r2SCAN run on Ru5Zr2SiB2 in No. 127, (101) face finished: work function = 3.8 eV
r2SCAN run on RhGa5 in I4/mcm, (001) surface finished: work function = 4.4 eV
G0W0@r2SCAN run on AlMg2AgS4 in No. 121 finished: theoretical band gap by G0W0 = 4.11 eV
r2SCAN run on Cu18Sr17NaP18 in No. 164 finished: volume = 21 Å³ per atom
r2SCAN run on tristrontium aluminate in No. 155, (11-20) face finished: surface energy = 1.2 J/m²
r2SCAN run on MgSb4Te7 in No. 164 finished: electronic permittivity by r2SCAN = 23.13
r2SCAN run on NiCo4Zr5 in No. 123 finished: volume = 16 Å³ per atom
r2SCAN run on Ru3Ir in P63/mmc, (0001) surface finished: surface energy = 2.8 J/m²